Formula, Symmetry, Theory, Lowest optical phonon frequency at Γ (imaginary shown as negative) [cm-1]
CuBi2VO6, C2/m, DFT (PBEsol), -102.5